Calculated properties

- NiO (P63/mmc): r2SCAN+U decomposition energy (negative if stable) 79 meV/atom
- Rb4ZrS4 (P-421c): PBE decomposition energy (negative if stable) -59 meV/atom
- LaNi2Sn2 (P21/m): PBE decomposition energy (negative if stable) -22 meV/atom
- Ba2Ca2Fe4O9 (I4/mmm): r2SCAN decomposition energy (negative if stable) 41 meV/atom
- RhPtCu2Zn4 (I4/mmm): r2SCAN decomposition energy (negative if stable) 51 meV/atom, DOS at the Fermi level 0.28 per eV per atom
- CaAl2ThO6 (Pmn21): HSE06 decomposition energy (negative if stable) 41 meV/atom
- NaPbFe2O6 (Fm-3m): r2SCAN decomposition energy (negative if stable) 115 meV/atom, DOS at the Fermi level 0.23 per eV per atom
- Co2RhPt2 (P41212): r2SCAN decomposition energy (negative if stable) 25 meV/atom, DOS at the Fermi level 0.71 per eV per atom
- Na2Si5B50O18 (P1): r2SCAN+rVV10 decomposition energy (negative if stable) 42 meV/atom, energy of cohesion 6.40 eV per atom
- VTcBr2Cl4 (C2): r2SCAN+U+rVV10 decomposition energy (negative if stable) -23 meV/atom
- Sc2Hf5O13 (P1): r2SCAN decomposition energy (negative if stable) 30 meV/atom
- KIrCl4F2 (C2/c): r2SCAN decomposition energy (negative if stable) 16 meV/atom
- Ir2Be2Si (I4/mmm): r2SCAN decomposition energy (negative if stable) 125 meV/atom, DOS at the Fermi level 0.17 per eV per atom
- BaBiTeS2 (C2): r2SCAN+rVV10 decomposition energy (negative if stable) 57 meV/atom
- (PBr3)(P4O9) (R3m): r2SCAN+D4 decomposition energy (negative if stable) 60 meV/atom
- Li3TeF (Pm-3m): r2SCAN+rVV10 decomposition energy (negative if stable) 69 meV/atom
- BiMoI4Br2 (C2): r2SCAN+rVV10 decomposition energy (negative if stable) 77 meV/atom
- Ba2MnPoO6 (Fm-3m): r2SCAN+U decomposition energy (negative if stable) 25 meV/atom
- TlWSe2Cl (Pca21): r2SCAN+rVV10 decomposition energy (negative if stable) 26 meV/atom
- KPF6 (Cmc21): r2SCAN decomposition energy (negative if stable) 10 meV/atom
- YHf4Ga4As (Pmmn): r2SCAN decomposition energy (negative if stable) 41 meV/atom, DOS at the Fermi level 0.37 per eV per atom
- ZnAs2 (I4122): r2SCAN decomposition energy (negative if stable) 82 meV/atom
- K2Mn2CrS4 (Ibam): r2SCAN+rVV10 decomposition energy (negative if stable) 49 meV/atom
- NaTlTc2O8 (I-4): r2SCAN decomposition energy (negative if stable) 17 meV/atom